We ran r²SCAN+rVV10 on Sr3TaAs3O (Pnma) and found that its electron occupation of the 5d subshell per tantalum atom is 3.5, its tantalum 5d band centre (filled states only, valence band top at zero) is -2.72 eV, its electron occupation of the 4s subshell per arsenic atom is 1.7, its arsenic 4s band centre (filled states only, valence band top at zero) is -9.56 eV, its electron occupation of the 4p subshell per arsenic atom is 4.5 and its arsenic 4p band centre (filled states only, valence band top at zero) is -1.39 eV.
When Ag2 F6 Mg1 Pb1 (P2<sub>1</sub>/c) is calculated with r2SCAN, the electron occupation of the 4d subshell per silver atom is 9.9, the silver 4d band centre (filled states only, valence band top at zero) is -0.74 eV, the electron occupation of the 6s subshell per lead atom is 1.9, the lead 6s band centre (filled states only, valence band top at zero) is -5.08 eV, the electron occupation of the 6p subshell per lead atom is 0.7 and the lead 6p band centre (filled states only, valence band top at zero) is -4.15 eV.